Computed values

Calculations on Se substituting for N in Zr6NO (R-3) (1 in 4) with DFT-r2SCAN yield a substitution energy of 2.47 eV. With DFT-HSE06, we obtain for a neutral In-on-Ag antisite in trigonal In3Ag2RhLa3 (P31m, no. 157) (27-atom supercell) a density of states within about 0.4 eV of the Fermi level of 0.682 states/eV per atom. Calculations on MgSc2GeO6 (R3) with DFT-r2SCAN yield a lattice constant a of 5.170 Å and a lattice constant c of 13.73 Å. Calculations on G-phase Al12Mn with DFT (LDA) yield a density of states within about 0.4 eV of the Fermi level of 0.306 states/eV per atom. Calculations on a neutral C vacancy in tetragonal CoCsC4O4 (I-4, no. 82) (40-atom supercell) with GW (G0W0 from r2SCAN) yield a calculated widest gap near the Fermi level of 4.787 eV and a calculated gap between filled and empty levels of 4.787 eV. With DFT-r2SCAN, we obtain for monoclinic Sn2GaIn6 (C2/m, no. 12) (remark: doubtful) a density of states within about 0.2 eV of the Fermi level of 0.401 states/eV per atom. Calculations on the (11-20) surface plane of trigonal Zn3MgSe3Te (P3m1, no. 156) (8.2-Å-thick slab) with HISS yield an ionization energy of 6.39 eV. With PBEsol+DMFT, we obtain for the (010) surface of Ba3TcO6 (C2/m) (6.0 Å film) a largest lasting moment of a d shell in the paramagnet of 0.831 μB and a largest instantaneous moment of a d shell of 1.744 μB. With TPSS, we obtain for trigonal Al6Ga2Ru (P31m, no. 157) a density of states within about 0.4 eV of the Fermi level of 0.287 states/eV per atom. Calculations on substitutional Al on the Ga site (11-fold site) in hexagonal Ga6Pd4Ca (P-6m2, no. 187) (doped with 16.7% aluminum) with HSE03 yield a density of states within about 0.4 eV of the Fermi level of 0.312 states/eV per atom. Calculations on a sheet of GeBiTe3 (P-31m) (3 layers) with rVV10 yield an ionization energy of 5.12 eV. With DFT (LDA), we obtain for the (10-10) surface of Y3MnAl3Si2 (P-62m) (17.7 Å film) (remark: not the ground state) a work function of 2.93 eV. With r2SCAN+rVV10, we obtain for Li substituting for Zn in Mg2ZnBN3 (P63/mmc) (1 in 6) a substitution energy of 0.43 eV. With rev-vdW-DF2, we obtain for Br substituting for Te in Zr6RuTe2 (P31m) (1 in 6) a density of states within about 0.4 eV of the Fermi level of 0.839 states/eV per atom. With r2SCAN+D3(BJ), we obtain for the (001) surface of CaLaSi2 (Cmcm) (13.1 Å film) a density of states within about 0.2 eV of the Fermi level of 0.427 states/eV per atom. With r2SCAN+SOC, we obtain for a neutral Sn-on-Ir antisite in Sr3Ir4Sn4 (I-42m) (33-atom cell) a density of states within about 0.4 eV of the Fermi level of 0.327 states/eV per atom.